gas-phase reaction Al(N(CH3)2)2(EtCp) → Al(N(CH3)2)2 + EtCp
functional: RPBE//PBE0-D3(BJ)
remark: not checked against measurements
reaction enthalpy at 298 K: 218.0 kJ/mol

gas-phase reaction WCp2H2 + H2 → WCpH3 + CpH
functional: CCSD(T)//PBE0-D3(BJ)
remark: not checked against measurements; a ground state's spin is unsure
reaction enthalpy at 298 K: 353.9 kJ/mol

gas-phase reaction TeMe2 + NH3 → TeMe(NH2) + CH4
functional: CCSD(T)//PBE0-D3(BJ)
remark: not checked against measurements
reaction enthalpy at 298 K: 12.9 kJ/mol

gas-phase formation of Sc(CH3)Cl2 and Al(CH3)2Cl from ScCl3 and Al(CH3)3 via ligand exchange
functional: PBE0-D3(BJ)//ωB97X-D3(BJ)
remark: not checked against measurements
reaction enthalpy at 298 K: 44.4 kJ/mol

the gas-phase silylation Cu(iPr-amd) + SiH4 → Cu(SiH3) + HiPr-amd, HiPr-amd: N,N'-diisopropylacetamidine, iPr-amd: N,N'-diisopropylacetamidinate
functional: r²SCAN-D4//ωB97X-D3(BJ)
remark: not checked against measurements
reaction enthalpy at 298 K: -11.1 kJ/mol

the gas-phase protolysis Sc(N(CH3)2)3 + HCl → Sc(N(CH3)2)2Cl + HN(CH3)2
functional: PW6B95-D3(BJ)//ωB97X-D3(BJ)
remark: the same calculation in ωB97M-V missed its lab check on transition metals' reaction enthalpies
reaction enthalpy at 298 K: -130.4 kJ/mol

the gas-phase reaction RuCp(dmpd) + NH3 → RuCp(NH2) + Hdmpd, dmpd: 2,4-dimethylpentadienyl
functional: ωB97M-V//PBE0-D3(BJ)
remark: not checked against measurements
reaction enthalpy at 298 K: 211.4 kJ/mol
Gibbs energy of reaction at 298 K and 1 bar: 190 kJ/mol
Gibbs energy of reaction at 500 K and 1 bar: 176 kJ/mol
Gibbs energy of reaction at 700 K and 1 bar: 162 kJ/mol

the gas-phase reaction Zr(NEtMe)(OMe)3 → ZrH(OMe)3 + MeN=CHMe
functional: r²SCAN-D4//PBE0-D3(BJ)
remark: not checked against measurements
reaction enthalpy at 298 K: 173.4 kJ/mol

the gas-phase reaction MoO2I → MoOI + O
functional: optB88-vdW//PBE0-D3(BJ)
remark: not checked against measurements
reaction enthalpy at 298 K: 674.8 kJ/mol

gas-phase reaction SiBr3CH3 → SiBr2CH2 + HBr
functional: PBE0-D3(BJ)
reaction enthalpy at 298 K: 335.0 kJ/mol
reaction entropy at 298 K and 1 bar: 153 J/(mol K)

vapor-phase abstraction reaction of SiH3N(CH3)2 with chlorine atoms producing SiH2N(CH3)2 and HCl
functional: CCSD(T)//ωB97X-D3(BJ)
reaction enthalpy at 298 K: -54.3 kJ/mol

gas-phase reaction Rh(CH2CHCHCH2)Cp → Rh(CH2CHCHCH)Cp + H
functional: r²SCAN+rVV10//PBE0-D3(BJ)
remark: not checked against measurements
reaction enthalpy at 298 K: 393.4 kJ/mol

gas-phase protolysis Ir(acac)(cod) + HI → Ir(cod)I + Hacac, Hacac: acetylacetone (enol), acac: acetylacetonate, cod: 1,5-cyclooctadiene
functional: PBE0-D3(BJ)//ωB97X-D3(BJ)
remark: the same calculation in ωB97M-V missed its lab check on transition metals' reaction enthalpies
reaction enthalpy at 298 K: 28.5 kJ/mol

gas-phase reaction Rh(CH2CHCH2)(CO)2 → Rh(CO)2 + CH2CHCH2
functional: r²SCAN-D4//PBE0-D3(BJ)
remark: not checked against measurements
reaction enthalpy at 298 K: 308.8 kJ/mol

gas-phase reaction NHNH → NHN + H
functional: CCSD(T)//PBE0-D3(BJ)
remark: not checked against measurements
reaction enthalpy at 298 K: 266.2 kJ/mol

gas-phase reaction SiH3OCH(CH2N(CH3)2)(CH3) → CH3N(CH2)CH3 + SiH3OCHCH3
functional: r²SCAN-D4//PBE0-D3(BJ)
remark: not checked against measurements
reaction enthalpy at 298 K: 297.2 kJ/mol

gas-phase formation of Zr(C2H5)F3 and Al(C2H5)2F from ZrF4 and Al(C2H5)3 via ligand exchange
functional: PW6B95-D3(BJ)//ωB97X-D3(BJ)
remark: not checked against measurements
reaction enthalpy at 298 K: 12.7 kJ/mol

gas-phase reaction SeH(vinyl) → SeH2 + C2H2
functional: ωB97M-V//PBE0-D3(BJ)
remark: not checked against measurements
reaction enthalpy at 298 K: 133.8 kJ/mol
Gibbs energy of reaction at 298 K and 1 bar: 94 kJ/mol
Gibbs energy of reaction at 500 K and 1 bar: 67 kJ/mol
Gibbs energy of reaction at 700 K and 1 bar: 39 kJ/mol

gas-phase reaction Mo((CH3)3CN)2(N(CH3)2)2 → Mo((CH3)3CN)(N(CH3)2)2 + (CH3)3CN
functional: r²SCAN+rVV10//PBE0-D3(BJ)
remark: not checked against measurements; a ground state's spin is unsure; a species has a lower, rearranged form
reaction enthalpy at 298 K: 482.1 kJ/mol

gas-phase formation of NbHI4 and SiH3SiH2I from NbI5 and Si2H6 via ligand exchange
functional: CCSD(T)//ωB97X-D3(BJ)
remark: not checked against measurements
reaction enthalpy at 298 K: 7.1 kJ/mol

the gas-phase reaction Cu(dmap) + H2O → Cu(OH) + Hdmap, dmap: 1-dimethylamino-2-propoxo
functional: r²SCAN-D4//PBE0-D3(BJ)
remark: not checked against measurements
reaction enthalpy at 298 K: 48.9 kJ/mol

oxidative addition reaction Co(CO)2(NO) + H2O → CoH(OH)(CO)2(NO) in the gas phase
functional: PW6B95-D3(BJ)//ωB97X-D3(BJ)
remark: the same calculation in ωB97M-V missed its lab check on transition metals' reaction enthalpies; spin-contaminated
reaction enthalpy at 298 K: 96.6 kJ/mol

the gas-phase ligand exchange TiF4 + SiH2I2 → TiF3I + SiH2FI
functional: PW6B95-D3(BJ)//ωB97X-D3(BJ)
remark: not checked against measurements
reaction enthalpy at 298 K: -13.8 kJ/mol

the gas-phase reaction Zr(MeCp)2Me(OMe) + NH3 → Zr(MeCp)2Me(NH2) + MeOH
functional: ωB97M(2)//PBE0-D3(BJ)
remark: not checked against measurements
reaction enthalpy at 298 K: 66.6 kJ/mol

the gas-phase reaction SiH3OCH(CH3)2 → CH3CHCH2 + SiH3OH
functional: r²SCAN+rVV10//PBE0-D3(BJ)
remark: not checked against measurements
reaction enthalpy at 298 K: 68.6 kJ/mol

gas-phase silylation reaction WBr5 + Si2H6 → W(SiH3)Br4 + SiH3Br
functional: PW6B95-D3(BJ)//ωB97X-D3(BJ)
remark: not checked against measurements; strong spin-orbit coupling is left out
reaction enthalpy at 298 K: -14.9 kJ/mol

the gas-phase protolysis CoCp(CO)2 + N2H4 → Co(NH2NH)(CO)2 + CpH
functional: PW6B95-D3(BJ)//ωB97X-D3(BJ)
remark: the same calculation in ωB97M-V missed its lab check on transition metals' reaction enthalpies
reaction enthalpy at 298 K: 112.8 kJ/mol

gas-phase reaction Hf(CH3O)(MeCp)2(CH3) + SiH3NHSiH3 → Hf(N(SiH3)2)(CH3O)(MeCp)(CH3) + MeCpH, second reactant: a molecular model of an imide bridge; surface modeled: silicon nitride; MeCpH: 1-methylcyclopentadiene
functional: r²SCAN-D4//ωB97X-D3(BJ)
remark: not checked against measurements
reaction enthalpy at 298 K: 35.5 kJ/mol

the gas-phase protolysis NbI5 + N2H4 → Nb(NH2NH)I4 + HI
functional: CCSD(T)//ωB97X-D3(BJ)
remark: the same calculation in ωB97M-V missed its lab check on transition metals' reaction enthalpies
reaction enthalpy at 298 K: -50.7 kJ/mol

gas-phase reaction MoBr5 + SiH4 → MoHBr4 + SiH3Br
functional: PBE0-D3(BJ)
remark: not checked against measurements
reaction enthalpy at 298 K: -22.2 kJ/mol
reaction entropy at 298 K and 1 bar: 20 J/(mol K)

abstraction SiH2(CH3)2(g) + OH(g) → SiH2(CH2)(CH3)(g) + H2O(g)
functional: r²SCAN-D4//ωB97X-D3(BJ)
reaction enthalpy at 298 K: -72.9 kJ/mol

gas-phase reaction TaEt5 + H2S → TaEt4(SH) + C2H6
functional: ωB97M-V//PBE0-D3(BJ)
remark: not checked against measurements
reaction enthalpy at 298 K: -130.2 kJ/mol
Gibbs energy of reaction at 298 K and 1 bar: -128 kJ/mol
Gibbs energy of reaction at 500 K and 1 bar: -127 kJ/mol
Gibbs energy of reaction at 700 K and 1 bar: -125 kJ/mol